Calculations on a surface O atom (bonded to H and Hf, and to Ti of the adsorbate; 2.0 Å below the adsorbate-free surface's top heavy atom; one of 2 alike) beside intact adsorbed TiF4 on a-HfO$_{2}$ (6.7 OH/nm²) (surface coverage 0.84 nm⁻²) with r²SCAN ΔSCF on r²SCAN+rVV10 geometries (remark: its lab check passed, but had no case like this; one small patch, and a learned potential made the glass; partly dissociated, with a bond stretched by over 18%; a bond of the surface opens) yield a core-level O 1s binding energy (from the vacuum level of the adsorbate-free surface, calibrated to one measured line) of 536.11 eV, a core-level O 1s binding-energy shift (relative to the substrate's own line) of 1.76 eV, an initial-state part of the O 1s shift (relative to the substrate's own line) of 0.77 eV and a final-state (screening) part of the O 1s shift (relative to the substrate's own line) of 0.99 eV.
With r²SCAN ΔSCF on r²SCAN+rVV10 geometries, we obtain for a surface O atom (bonded to H and Si, and to Al of the adsorbate; 0.1 Å below the adsorbate-free surface's top heavy atom) beside the adsorbed product of the step O-AlMe2* + N2O → O-AlMe(OMe)* + N2 (earlier: AlMe3 monomer binds at O-H and loses Me as CH4) on hydroxylated α-cristobalite SiO$_{2}$(101) (single silanols, 4.9 OH/nm²) (surface coverage 0.61 nm⁻²) (remark: its lab check passed, but had no case like this; the product may have lower forms) a core-level O 1s binding energy (from the vacuum level of the adsorbate-free surface, calibrated to one measured line) of 540.08 eV, a core-level O 1s binding-energy shift (relative to the substrate's own line) of 2.11 eV, an initial-state part of the O 1s shift (relative to the substrate's own line) of 1.76 eV and a final-state (screening) part of the O 1s shift (relative to the substrate's own line) of 0.35 eV.
Calculations on a surface O atom (bonded to H and 3 Al; donating an H bond to Cl; 0.1 Å above the adsorbate-free surface's top heavy atom) beside reacted HCl (split into Cl (on Al) and H (on O)) on clean α-Al$_{2}$O$_{3}$(1$\bar{1}$02) slab (surface coverage 0.82 nm⁻²) with HSE06 ΔSCF on r²SCAN+rVV10 geometries (remark: its lab check passed, but had no case like this; other products may be lower) yield a core-level O 1s binding energy (from the vacuum level of the adsorbate-free surface, calibrated to one measured line) of 537.70 eV and a core-level O 1s binding-energy shift (relative to the substrate's own line) of 1.79 eV.